Computed values

When an O atom (bonded to 2 In and 1 Zn; to 2 In and 2 Zn without the defect; 2.70 Å from the defect) at interstitial H (charge +1; as a hydroxyl; nearest metals Zn at 2.5 Å, In at 2.6 Å, Ga at 3.0 Å, In at 3.0 Å and In at 3.2 Å) in amorphous InGaZnO4 is calculated with LAK on r2SCAN geometries (remark: such values missed their lab check; a learned potential made the glass; includes a lasting rearrangement of the glass), the ¹⁷O quadrupolar coupling constant C_Q is 3.79 MHz.